Calculations on off-center Cl on Al's site in CuAl in C2/m (the 2d Al site, cell with β = 125°) with r2SCAN + defect scattering theory (remark: not checked against measurements) yield an average residual resistivity per at.% over crystal directions, dilute limit of 19.8 μΩ cm per at.%, a dilute-limit defect resistivity per at.% for current along a of 25.1 μΩ cm per at.%, a Δρ0,b/c in the dilute limit of 15.8 μΩ cm per at.% and a specific residual resistivity along the c axis (dilute limit) of 17.1 μΩ cm per at.%. Calculations on the Si-N scission intermediate (SiCN model cluster: Si(OH)3-N(CH3)2, etchant: H3PO4, solvent: water) (3 further explicit waters, etchant at 1 mol/L, associative path; at this point: adduct) with ωB97M-V/SMD//B3LYP-D4 yield a Wiberg bond index of the Si–N bond to the leaving group of 0.41, an IAO net charge q(Si) of the central atom of 1.84 e and an IAO charge on the leaving N of -0.47 e. With HISS, we obtain for a vacant O site (Va(O)) in c-indium sesquioxide (net spin 0 μB at charge +2 and 1 μB at charge +1) (remark: such values missed their lab check) a reorganisation energy λ for q = +2, starting at the q = +1 equilibrium geometry of 0.80 eV, a Huang–Rhys factor on the q = +2 potential energy surface, starting from the q = +1 structure of 26, a 1D effective phonon energy ħΩ, charge +2, +2/+1 CCD of 25 meV and a 1D effective phonon energy ħΩ, charge +1, +2/+1 CCD of 21 meV. Calculations on the (0001) intrinsic stacking fault with ...ABABCACA... stacking in aluminum nitride in No. 186 (under 3% tensile strain along the plane's normal, counting the work against that constant stress, repeated every 51 Å) with TASK on r2SCAN geometries (remark: not checked against measurements) yield a theoretical band gap of the unfaulted crystal of 5.734 eV. With r2SCAN on HSE06 geometries, we obtain for Mg replacing Si (Mg(Si)) in 4H-silicon carbide in No. 186 (4H polytype, charge -1, spin 1/2, on the quasi-cubic site of Si, about Cs symmetry, nucleus: C with 3 Si at 1.82 to 1.83 Å and 1 Mg at 2.08 Å, 3.45 Å from the atom with the most spin, mean of 2 alike) a spin density integrated over the atom's Voronoi cell of 0.071 electrons. With r2SCAN+rVV10//rev-vdW-DF2, we obtain for the reaction AlH2(Cp)* → AlH(Cp)* + H* on Al/Ir-terminated IrAl(110) (remark: this method puts whole depositions too far uphill; a bond is so stretched that an adsorbate may be little more than its pieces) a ΔE_rxn (species adsorbed separately) of 0.01 eV. With LDA on r2SCAN+rVV10 geometries, we obtain for a wurtzite AlN(0001) thin film sandwiched between MoSi2(110) electrodes under short-circuit conditions (8 cation planes thick, tetragonal MoSi2 strained to fit the film, abrupt single-domain model) (remark: not checked against measurements; an electrode reconstructed) a through-thickness electric field in the film (positive along P, negative against it) of -0.4 MV/cm. With LAK on r2SCAN geometries, we obtain for bulk GaN (P63mc) in which silicon occupies 6.25% of the nitrogen positions (impurity density 2.7×10²¹ cm⁻³) (periodic array of neutral dopants, at the undoped r2SCAN lattice, no spin-orbit coupling) (remark: not checked against measurements; the valence band edge is ill-defined) a theoretical mean energy of the second-lowest majority-spin impurity band in the gap (above the valence band edge) of 0.78 eV, a theoretical bottom of the second-lowest majority-spin impurity band in the gap (above the valence band edge) of 0.48 eV, a theoretical top of the second-lowest majority-spin impurity band in the gap (above the valence band edge) of 1.74 eV, a filling of the second-lowest majority-spin impurity band in the gap of 97 %, a share on Si of the second-lowest majority-spin impurity band in the gap of 24 % and a site-projected weight on the neighbors of Si (second in-gap impurity band from the bottom, majority spin) of 28 %. Calculations on Pt(111) slab, initially bare, with I surface coverage of 11.2 atoms per square nanometre (0.80 nm² cell) with rev-vdW-DF2//r2SCAN+rVV10 (remark: a rebuilt layer, which a real surface needn't reach; r2SCAN+rVV10 missed its lab check on level shifts; r2SCAN+rVV10's magnetism here may be an artefact) yield a work function of 6.09 eV and a ΔWF vs. unmodified surface of 0.16 eV. With PBE0-D3(BJ)//ωB97X-D3(BJ), we obtain for the formation of the CO⁺/W(NO)⁻ ion pair in electron collisions with free W(CO)(NO) molecules (remark: not checked against measurements; a ground state's spin is unsure) a minimum energy thermochemically required for the reaction at 0 K of 14.22 eV. Calculations on the Σ53 (6-41)[11-2] symmetric tilt grain boundary in bcc Mo with RPBE (remark: the same calculation in r2SCAN missed its lab check) yield a grain boundary energy of 1.966 J m⁻². With HISS, we obtain for an As dangling bond (backed by one As, one Ga and one In) with S in place of the As near the interface of Al2O3 on As-terminated In0.5Ga0.5As(001) (0.9 Å into the In0.5Ga0.5As from interface 1, the upper As-terminated (001) face of In0.5Ga0.5As against Al2O3) (remark: one site in one model; a metastable level in HSE06; includes a wider rearrangement of the stack; the same calculation in HSE06 missed its lab check) a -1/-2 trap level above the In0.5Ga0.5As valence band edge of 0.18 eV.